Simulation summary

[r²SCAN+rVV10] SiH in P-3m1: calculated bandgap = 2.22 eV
[HSE06 hybrid DFT] dimorphite (As4S3) in Pnma: calculated bandgap = 2.74 eV
[HSE06 hybrid DFT] PtRbCs3Te in Pmn21: calculated bandgap = 2.65 eV
[r²SCAN+rVV10] Sn2Ge9Si4 in C2221: calculated bandgap = 0.82 eV
[HSE06 hybrid DFT] SrZrTiO5 in C2/c: calculated bandgap = 5.32 eV
[r²SCAN+D4] tetragonal bismuth(III) oxychloride: calculated bandgap = 3.01 eV; vs experiment: band gap = 3.46 eV (matlockite (PbFCl type), single crystal, indirect)
[HSE06 hybrid DFT] Cs3Bi2P3O12 in C2/c: calculated bandgap = 4.89 eV
[HSE06 hybrid DFT] Ba8V15TcO64Se8 in Pm: calculated bandgap = 1.71 eV